Simulation summary

## calcium-doped ZnS, rocksalt phase, doping level 50% of cation sites, fully relaxed, single Zn24Ca24S48 SQS
HSE06 on r2SCAN+rVV10 geometries results
remark: this method missed its lab check
calculated band gap (counting any defect levels): 3.0 eV

## Bi on Ta's site in amorphous Ta50N32O18, mean over sites
PBEsol on r2SCAN geometries results
remark: not checked against measurements; a learned potential made the glass
substitutional formation energy referenced to bulk Bi and bulk Ta: 3.79 eV

## amorphous In-Ga-Zn oxide (In:Ga:Zn = 2:1:1), O atom (bonded to 1 In, 1 Ga and 2 Zn; 2.97 Å from the defect) at an O vacancy holding one H (charge -1; as H on metal; the missing O was bonded to 1 In, 1 Ga and 1 Zn; nearest metals Zn at 1.5 Å, Ga at 1.8 Å, In at 2.0 Å, Ga at 2.7 Å and Zn at 3.5 Å)
LAK on r2SCAN geometries results
remark: such values missed their lab check; a learned potential made the glass; the structure isn't a minimum in HSE06; it may ionize in a larger cell; metals trap two of the electrons, and in HSE06 such forms are almost never as stable as charge +1
C_Q(¹⁷O): 2.41 MHz

## reaction CO* → C* + O* on Si-terminated NiSi2(111) precovered with 15.6 Si per nm², lateral cell area: 1.15 nm²
rev-vdW-DF2 results
remark: not checked against measurements; the surface itself rearranges; an adsorbed state may be short-lived
reaction energy relative to isolated adsorbed species, without coadsorbate interactions: -0.37 eV